At the PET-MAD-S 1.6 (machine-learned potential) level, HfGe2SiO8 in #35 shows a cell volume per atom of 9.7 Å³/atom.

According to PET-OMAD-S (machine-learned potential), InI in F-43m has a ΔHf of -0.34 eV/atom. When InI (Cmcm) is measured, the formation enthalpy is -116.3 kJ/mol, or -0.6027 eV/atom (298 K).

According to r²SCAN+D4, CuCaP in #194 has a near-Fermi-level density of states (DOS, window half-width ≈ 0.2 eV) of 0.097 states/eV per atom.

According to PBEsol, GaB3N2P2 in #38 (at 3 GPa) has a cell volume per atom of 10.2 Å³/atom.